DFT results

At the DD-r²SCANH level, Ba2YAuO6 [Fm-3m] shows a calculated bandgap energy of 3.77 eV.